First-principles data

At the BEEF-vdW level, RbCuTe (space group P63/mmc) shows a hole effective mass mh* harmonically averaged over directions of 0.160 m₀, a shear modulus (VRH average) of 16.50 GPa, an isotropic Young's modulus in the Voigt–Reuss–Hill (VRH) scheme of 40.83 GPa, a C11 of 64.11 GPa and a C12 of 22.15 GPa.

At the PBEsol level, InGa3Al3P7 (space group R3m) shows a hole effective mass mh* harmonically averaged over directions of 0.342 m₀, a shear modulus (VRH average) of 45.76 GPa, an isotropic Young's modulus in the Voigt–Reuss–Hill (VRH) scheme of 115.8 GPa, a C11 of 150.9 GPa and a C12 of 51.43 GPa.

At the PBEsol+U+SOC level, FrAgCu2TeSe (space group Cm) (1 + 1 superlattice) shows a hole effective mass mh* harmonically averaged over directions of 0.608 m₀.

According to HLE17, MgCd2BeSe4 (space group Pm) has a hole effective mass mh* harmonically averaged over directions of 0.550 m₀.

At the WC level, Na2AlGaTe4 (space group I-42m) shows a hole effective mass mh* harmonically averaged over directions of 0.458 m₀, a shear modulus (VRH average) of 10.49 GPa, an isotropic Young's modulus in the Voigt–Reuss–Hill (VRH) scheme of 27.75 GPa, a C11 of 31.92 GPa and a C12 of 27.27 GPa.

At the rMS-RPBEl level, CdIn2SiO6 (space group R3) (remark: doubtful) shows a hole effective mass mh* harmonically averaged over directions of 1.631 m₀.

According to vdW-DF3-opt1, AgAl3P2Se2 (space group P-4m2) (remark: doubtful) has a hole effective mass mh* harmonically averaged over directions of 0.469 m₀.

At the LDA level, HfSn3S3Se5 (space group P3m1) shows a hole effective mass mh* harmonically averaged over directions of 0.585 m₀.

According to vdW-DF2, LiSc2NbO6 (space group R3) (remark: doubtful) has a hole effective mass mh* harmonically averaged over directions of 5.210 m₀.

At the LDA level, B4AsP3 (space group P63mc) shows a hole effective mass mh* harmonically averaged over directions of 0.354 m₀.

According to r2SCAN, AgCuHgSiS4 (space group I-4) (remark: doubtful) has a hole effective mass mh* harmonically averaged over directions of 0.440 m₀.

At the LDA level, MgGa2PbN4 (space group I-42m) shows a hole effective mass mh* harmonically averaged over directions of 0.288 m₀.

At the r2SCAN level, PbCdSe2 (space group R3m) shows a hole effective mass mh* harmonically averaged over directions of 0.723 m₀.

According to rVV10, C2ZnN2S2 (space group P21/c) (remark: doubtful) has a hole effective mass mh* harmonically averaged over directions of 2.269 m₀.

According to r2SCAN, RbCuSe (space group I4/mmm) has a hole effective mass mh* harmonically averaged over directions of 2.712 m₀.

According to PBEsol, AgLi2LaP2 (space group P-3m1) (remark: doubtful: the gap is so narrow that the bands may be inverted) has a hole effective mass mh* harmonically averaged over directions of 0.414 m₀.